{"compound": "amorphous HfO2 between TaN(001) electrodes with 4.8 more O per nm²", "system": "Hf atom (bonded to 7 O at 2.04 to 2.38 Å and 1 N at 2.36 Å; 2.5 Å into the amorphous HfO2 from the electrode's outer plane) in a stack", "method": "r2SCAN", "remark": "one small model of the interface; the stack has a lower, rebuilt form", "Bader charge of Hf (ground state) [e]": 2.70, "gain of electrons on the atom with a core hole (in the bands within about 1 eV of the Fermi level)": 0.42}
{"compound": "hydroxylated monoclinic HfO2(-111), with 2.3 terminal OH and 2.3 bridging OH per nm²", "system": "surface Hf atom (bonded to 6 O, and to N of the adsorbate; 1.8 Å below the adsorbate-free surface's top heavy atom; one of 2 alike) beside reacted Zr(NMe2)4 (split into C6H18N3Zr (on Hf and O) and C2H7N (with H from the slab, with no bond to the surface)), coverage 0.76 per nm²", "method": "r²SCAN on r²SCAN+rVV10 geometries", "remark": "other products may be lower", "Bader charge of Hf (ground state) [e]": 2.64, "Bader charge of Hf (with the core hole, counting its charge) [e]": 2.76, "range of the initial-state Hf 4f7/2 shifts over the like atoms (highest less lowest) [eV]": 0.09}